Simulation summary

cubic KTaO₃, Ga on the Ta site, 1-in-8 replacement / GAM / total spin moment per cell 2 μB / maximum local spin moment 0.152 μB
CaTiP₂O₈ (C2/m), Ge on the P site, 1-in-6 replacement / PBEsol / total spin moment per cell 1 μB / maximum local spin moment 0.424 μB
NaCaVO₄ (Cmcm), W on the vanadium site, 1-in-4 replacement / r2SCAN / total spin moment per cell 1 μB / maximum local spin moment 0.282 μB
fluorite CaF₂, O on the F site, doped with 12.5% oxygen / PBEsol / total spin moment per cell 1 μB / maximum local spin moment 0.820 μB
La3CrAlS7 (P63), neutral La interstitial, 24-atom cell / SCAN+rVV10 / total spin moment per cell 9 μB / maximum local spin moment 3.952 μB
Mn4SnO8 (C2/m), neutral O vacancy (site 3 of 3), 26-atom cell / r2SCAN (remark: not the ground state) / total spin moment per cell 32 μB / maximum local spin moment 3.939 μB
InGa₅As₄Sb₂ (P3m1), neutral As antisite on the Ga site (site 2 of 5), 36 atoms per supercell / SCAN (remark: doubtful) / total spin moment per cell 0.352 μB / maximum local spin moment 0.095 μB
BaCaO₂ (Pnma), Sc on the Ba site, 1-in-8 replacement / BLYP / total spin moment per cell 0.955 μB / maximum local spin moment 0.153 μB